First-principles data

Compound & System & Method & Remark & Bader charge of the attacked In [e] & Bader charge of the leaving O [e] \\
\hline
InGaZnO$_4$ glass & reaction In-O + NH3 → In-NH2 + H-O of one molecule with one In-O bond, at one 2.27 Å bond picked for a low product, with the attacked In bonded to 5 O, and the leaving O to 1 Ga, 2 Zn and 1 In at angles of 90°, 95° and 118° to the bond, before the molecule comes & r²SCAN+rVV10 & a learned potential made the glass & 1.90 & -1.28 \\